According to HSE06+D3, ordered ZrSe1.5S1.5 (space group Pm) has a computed minimum direct band gap of 1.49 eV, a theoretical density of 5.09 g cm⁻³ and a decomposition energy ΔEd (compound minus competing phases) of 26 meV atom⁻¹.
According to r2SCAN+rVV10, elpasolite cesium silver antimony chloride has a magnetization M of 0.00 Bohr magnetons per atom.
According to r2SCAN+rVV10, cesium germanium iodide (CsGeI3) (space group Pmn21) has a computed Kane parameter Ep for the transition across the lowest direct bandgap of 2.95 eV and a computed absorption onset relative to the band gap of 0.11 eV.
According to HSE06 hybrid DFT, Cs2TlSbI6 (space group Fm-3m) has a computed minimum direct band gap of 1.38 eV, a theoretical density of 4.39 g cm⁻³ and a decomposition energy ΔEd (compound minus competing phases) of 24 meV atom⁻¹.